r²SCAN+rVV10 predicts that a short-circuited Rh(111)/Hf0.5Zr0.5O2(111)/Rh(111) capacitor with the film in the ferroelectric Pca2_1 phase (6 cation planes thick, ordered alloy, fcc Rh strained to fit the film, abrupt single-domain model, polarization counted from cubic fluorite, with 1 O removed for each outermost cation at its top interface, polarized away from the top interface) (remark: not checked against measurements) has a normal component of the electric field within the film (negative if directed against the polarisation) of 3.1 MV/cm.
self-consistent HSE06 on r²SCAN+rVV10 geometries gives a short-circuited metal-ferroelectric-metal capacitor of P4mm BaTiO3(001) with SrO-terminated SrIrO3(001) as the metal (ferroelectric thickness 17 cation layers, TiO2 terminal planes, cubic perovskite SrIrO3 contacts strained to match the film, ideally abrupt interfaces, one domain) (remark: not checked against measurements; a hybrid is unreliable in the metal) a normal component of the electric field within the film (negative if directed against the polarisation) of -2.0 MV/cm.
LDA on r²SCAN+rVV10 geometries predicts that a shorted metal-ferroelectric-metal structure of Pca2_1 Hf0.5Zr0.5O2(001) with Mo(110) as top and bottom electrodes (thickness 8 cation planes, ordered alloy, bcc Mo electrodes strained onto the film, abrupt single-domain, P with respect to cubic fluorite, top interface with its first electrode layer replaced by Pt, P directed away from the top) (remark: not checked against measurements; an electrode reconstructed) has a normal component of the electric field within the film (negative if directed against the polarisation) of -3.9 MV/cm.
LDA on r²SCAN+rVV10 geometries predicts that a shorted metal-ferroelectric-metal structure of Pca2_1 HfO2(001) with Mo(110) as top and bottom electrodes (8 cation planes thick, bcc Mo strained to fit the film, abrupt single-domain model, polarization counted from cubic fluorite, with 1/2 O removed for each outermost cation at its top interface, polarized toward the top interface) (remark: not checked against measurements) has a normal component of the electric field within the film (negative if directed against the polarisation) of -3.7 MV/cm.